## O vacancy with 2 N in place of 2 O beside it near the interface of amorphous Al2O3 on bixbyite In2O3(001), located in bixbyite-type In2O3 at a distance of 0.0 Å from interface 1
HSE06 results
remark: one site in one model; shallow levels aren't counted; involves a charge at which two N have bonded as N2 or its anion; includes a wider rearrangement of the stack; a charge that is stable in HSE06 wasn't tried in r2SCAN
ground-state defect charge q for ε_F at the valence-band maximum of In2O3 (bixbyite): 6 e
most stable charge state for E_F at the bixbyite In2O3 CBM: 4 e